DFT results

Ni1 Ti1 Zr2 in P4/mmm, tetragonal by r²SCAN -> Θ_D (elastic) 325.0 K
Ca1 Cs1 Rb1 Se4 Th1 in P2/m, monoclinic by r²SCAN -> ΔH_f -1.96 eV per atom
Bi1 Cl1 I2 Mg3 in Pm, monoclinic by LDA+SOC -> ΔH_f -0.98 eV per atom
B2 RhAl in Pm-3m, cubic by LDA -> average DOS within approximately ±0.2 eV of the Fermi level 0.284 states/eV per atom, mean Fermi speed 5.551 10⁵ m/s, direction-averaged Drude plasma frequency 5.020 eV, (ρλ)_avg over directions 16.58 10⁻¹⁶ Ω m²